1. GaScO$_{3}$ (#161): DFT (LDA) computed E$_{g}$ (direct) 3.970 eV
2. Ti$_{3}$S$_{4}$Se$_{2}$ (#156), in the Hf$_{3}$S$_{4}$Se$_{2}$ lattice: evGW0@r2SCAN computed E$_{g}$ (direct) 1.228 eV
3. V$_{2}$MoCr (#225), under uniaxial strain of +1.5% in the [110] direction, other dimensions fixed: HISS lowest optical phonon frequency at Γ (imaginary shown as negative) 226.2 cm^-1
4. BAl3N2As2 (Cm): MACE-MPA-0 (machine-learned potential) E$_{form}$ -0.59 eV atom⁻¹